{"formula": "substitutional C on an O site with added H near the amorphous Al₂O₃/amorphous In₃GaZn₂O₈ interface", "case": "2.3 Å into the amorphous In3GaZn2O8 from interface 1", "xc": "hybrid DFT (HSE06)", "remark": "one site in one model; its depth differs with its charge", "total spin magnetization in charge state +4 [Bohr magnetons]": 1, "largest local magnetic moment by Hirshfeld analysis, on C, charge state +4 [Bohr magnetons]": 0.23}
{"formula": "(V_S + 2H) defect near the interface of amorphous HfO₂ with a WS₂ monolayer", "case": "1.5 Å into the monolayer WS2 from interface 1", "xc": "HSE06+D3(BJ)", "remark": "one site in one model; the passivant doesn't stay bonded at the defect; its depth differs with its charge", "total spin magnetization in charge state +2 [Bohr magnetons]": 0.00}
{"formula": "N_O near the SiO₂/GaN heterointerface on the polar faces", "case": "1.3 Å into the amorphous SiO2 from interface 1, the Ga face, (0001), of GaN against SiO2, at a site bonded to 1 Ga + 1 Si", "xc": "hybrid DFT (HSE06)", "remark": "one site in one model", "total spin magnetization in charge state +1 [Bohr magnetons]": 2, "shortest bond length of the N atom, to Si, charge state +1 [Å]": 1.819, "Q(N) from IAO analysis, charge state +1 [e]": -0.29, "largest local magnetic moment by Hirshfeld analysis, on N, charge state +1 [Bohr magnetons]": 1.59}
{"formula": "V_Ga near the Al₂SiO₅/GaN(0001) interface", "case": "4.1 Å into the GaN from interface 2, the N face, (000-1), of GaN against Al2SiO5, at a site bonded to 4 N", "xc": "hybrid DFT (HSE06)", "remark": "one site in one model", "total spin magnetization in charge state -3 [Bohr magnetons]": 0.00, "smallest N-N interatomic distance across the vacant site (charge state -3) [Å]": 3.45}
{"formula": "missing Si atom near the SiO₂/4H-SiC(112̄0) interface", "case": "0.7 Å into the 4H-SiC from interface 1, at a site bonded to 3 C + 1 O", "xc": "hybrid DFT (HSE06)", "remark": "one site in one model; the defect moves or rebonds away from this site; its rebonding leaves an atom further out short of a bond", "total spin magnetization in charge state -1 [Bohr magnetons]": 1, "smallest C-C interatomic distance across the vacant site (charge state -1) [Å]": 1.51, "largest local magnetic moment by Hirshfeld analysis, on C, charge state -1 [Bohr magnetons]": 0.46}
{"formula": "Zn_Si close to the interface of the a-SiO₂/a-InGaZnO₄ heterostructure, model no. 2", "case": "0.9 Å into the amorphous SiO2 from interface 2, at a site bonded to 4 O", "xc": "hybrid DFT (HSE06)", "remark": "one site in one model", "total spin magnetization in charge state -1 [Bohr magnetons]": 1, "shortest bond length of the Zn atom, to O, charge state -1 [Å]": 1.864, "Q(Zn) from IAO analysis, charge state -1 [e]": 1.53, "largest local magnetic moment by Hirshfeld analysis, on O, charge state -1 [Bohr magnetons]": 0.87}
{"formula": "O vacancy with 2 H atoms added near the interface between orthorhombic Hf₀.₅Zr₀.₅O₂(100) and amorphous SiO₂", "case": "3.0 Å into the orthorhombic Hf0.5Zr0.5O2 from interface 1", "xc": "hybrid DFT (HSE06)", "remark": "one site in one model; the passivant doesn't stay bonded at the defect; its depth differs with its charge", "total spin magnetization in charge state +3 [Bohr magnetons]": 1, "largest local magnetic moment by Hirshfeld analysis, on Hf, charge state +3 [Bohr magnetons]": 0.26}
{"formula": "O-deficient site (V_O) with added H close to the a-La₂O₃/a-SiO₂ interface", "case": "1.6 Å into the amorphous SiO2 from interface 1", "xc": "hybrid DFT (HSE06)", "remark": "one site in one model; the passivant doesn't stay bonded at the defect; its depth differs with its charge", "total spin magnetization in charge state +1 [Bohr magnetons]": 0.00, "shortest bond length of the H atom, to O, charge state +1 [Å]": 0.967, "Q(H) from IAO analysis, charge state +1 [e]": 0.36}
{"formula": "(V_O + 2H) defect near the interface of amorphous Al₂O₃ with a WSe₂ monolayer", "case": "1.7 Å into the amorphous Al2O3 from interface 1", "xc": "HSE06+D3(BJ)", "remark": "one site in one model", "total spin magnetization in charge state +2 [Bohr magnetons]": 0.00}
{"formula": "regular O atom (as a self-trapping site) near the interface of amorphous HfO2 on amorphous SiO2", "case": "4.6 Å into the amorphous HfO2 from interface 2, at a site bonded to 2 Hf", "xc": "hybrid DFT (HSE06)", "remark": "one site in one model", "total spin magnetization in charge state 0 [Bohr magnetons]": 0.00}
{"formula": "an O vacancy near the interface of GeO2 on Ge(001)", "case": "1.9 Å into the amorphous GeO2 from interface 1, at a site bonded to 2 Ge", "xc": "hybrid DFT (HSE06)", "remark": "one site in one model", "total spin magnetization in charge state 0 [Bohr magnetons]": 0.00, "smallest Ge-Ge interatomic distance across the vacant site (charge state 0) [Å]": 2.41}
{"formula": "vacancy on an As site with F incorporated, near the interface of Al₂O₃ on GaAs(001) with Ga termination", "case": "1.7 Å into the GaAs from interface 1, the upper cation-terminated (001) face of GaAs against Al2O3", "xc": "hybrid DFT (HSE06)", "remark": "one site in one model", "total spin magnetization in charge state +2 [Bohr magnetons]": 0.00, "shortest bond length of the F atom, to Ga, charge state +2 [Å]": 1.942, "Q(F) from IAO analysis, charge state +2 [e]": -0.50}
{"formula": "isolated Ni atom dissolved in a-SiOₓ of composition x = 1.5", "case": "charge +1, mean over cells' lowest sites", "xc": "DFT (r2SCAN)", "remark": "the glass is a bond-switching model", "M_tot [Bohr magnetons]": 1}
{"formula": "vacant Al site close to the coherent, pseudomorphic Al₀.₅Ga₀.₅N/GaN(0001) interface", "case": "3.5 Å into the Al0.5Ga0.5N from interface 2, the N face, (000-1), of GaN against Al0.5Ga0.5N, at a site bonded to 4 N", "xc": "hybrid DFT (HSE06)", "remark": "one site in one model", "total spin magnetization in charge state -3 [Bohr magnetons]": 0.00, "smallest N-N interatomic distance across the vacant site (charge state -3) [Å]": 3.55}
{"formula": "an As vacancy near the interface of pseudomorphic Al0.25Ga0.75As on GaAs(001)", "case": "5.0 Å into the Al0.25Ga0.75As from interface 1, at a site bonded to 1 Al + 3 Ga", "xc": "hybrid DFT (HSE06)", "remark": "one site in one model", "total spin magnetization in charge state -1 [Bohr magnetons]": 0.00, "shortest interatomic distance across the vacant site, Al-Ga, for charge state q = -1 [Å]": 2.81}
{"formula": "interstitial Si near the interface of HfO2/SiO2 on Si(001)", "case": "2.6 Å into the amorphous SiO2 from interface 1, the upper (001) face of Si against SiO2, bonded to 2 O at charge +2, bonded to 1 O + 2 Si at charge -2", "xc": "hybrid DFT (HSE06)", "remark": "one site in one model; the defect moves or rebonds away from this site", "total spin magnetization in charge state -2 [Bohr magnetons]": 0.00, "shortest bond length of the Si atom, to O, charge state -2 [Å]": 1.718, "Q(Si) from IAO analysis, charge state -2 [e]": -0.09}
{"formula": "Si on Ga's site with added H near the interface of pseudomorphic Al0.25Ga0.75N on GaN(0001)", "case": "4.2 Å into the Al0.25Ga0.75N from interface 1, the Ga face, (0001), of GaN against Al0.25Ga0.75N", "xc": "hybrid DFT (HSE06)", "remark": "one site in one model; the passivant doesn't stay bonded at the defect", "total spin magnetization in charge state +1 [Bohr magnetons]": 1, "largest local magnetic moment by Hirshfeld analysis, on Ga, charge state +1 [Bohr magnetons]": 0.31}
{"formula": "N_Si near the SiO₂/Si(001) interface", "case": "1.4 Å into the Si from interface 2, at a site bonded to 4 Si", "xc": "hybrid DFT (HSE06)", "remark": "one site in one model", "total spin magnetization in charge state +1 [Bohr magnetons]": 0.00, "shortest bond length of the N atom, to Si, charge state +1 [Å]": 1.813, "Q(N) from IAO analysis, charge state +1 [e]": -1.03}
{"formula": "adjacent carbon substituents on two sulfur sites of the same plane in free-standing monolayer 2H-MoS₂", "xc": "hybrid DFT (HSE06)", "remark": "the spin is unsure; may be a broken-symmetry spin state; such sites, shapes and spins missed their lab check", "net magnetic moment from spin at q = -2 [Bohr magnetons]": 0.0}
{"formula": "Fe on Ga's site near the interface of amorphous Al2O3 on amorphous InGa3Zn2O8", "case": "0.4 Å into the amorphous InGa3Zn2O8 from interface 1, at a site bonded to 4 O", "xc": "hybrid DFT (HSE06)", "remark": "one site in one model", "total spin magnetization in charge state +2 [Bohr magnetons]": 3, "shortest bond length of the Fe atom, to O, charge state +2 [Å]": 1.669, "Q(Fe) from IAO analysis, charge state +2 [e]": 1.71, "largest local magnetic moment by Hirshfeld analysis, on Fe, charge state +2 [Bohr magnetons]": 2.52}
{"formula": "freestanding 2H-phase WS₂ monolayer with one S atom replaced by P under 4% in-plane biaxial tension", "xc": "hybrid DFT (HSE06)", "remark": "such sites, shapes and spins missed their lab check", "net magnetic moment from spin at q = 0 [Bohr magnetons]": 1, "minimum P–W distance for defect charge 0 [Å]": 2.43, "Bader charge on P (q = 0) [e]": -0.56, "net magnetic moment from spin at q = -1 [Bohr magnetons]": 0.0, "minimum P–W distance for defect charge -1 [Å]": 2.47, "Bader charge on P (q = -1) [e]": -0.58}
{"formula": "near-interface V_P at the Al₂O₃/InP(001) interface, In-terminated", "case": "7.9 Å into the InP from interface 2, the lower cation-terminated (001) face of InP against Al2O3, at a site bonded to 4 In", "xc": "hybrid DFT (HSE06)", "remark": "one site in one model", "total spin magnetization in charge state 0 [Bohr magnetons]": 1, "smallest In-In interatomic distance across the vacant site (charge state 0) [Å]": 3.18, "largest local magnetic moment by Hirshfeld analysis, on In, charge state 0 [Bohr magnetons]": 0.33}
{"formula": "isolated Co atom dissolved in a-SiOₓ of composition x = 1.75", "case": "charge 0, mean over cells", "xc": "DFT (r2SCAN)", "remark": "the glass is a bond-switching model", "net spin moment at the start of migration [Bohr magnetons]": 1, "nearest-neighbour distance of Co in the initial state of migration [Å]": 2.05, "E_strain of the glass (initial state of migration) [eV]": 1.86}
{"formula": "substitutional S on the O site near the interface of amorphous HfO₂ on monolayer MoS₂", "case": "1.4 Å into the amorphous HfO2 from interface 2, at a site bonded to 3 Hf", "xc": "HSE06+D3(BJ)", "remark": "one site in one model", "total spin magnetization in charge state +6 [Bohr magnetons]": 0.00, "shortest bond length of the S atom, to O, charge state +6 [Å]": 1.472, "Q(S) from IAO analysis, charge state +6 [e]": 1.42}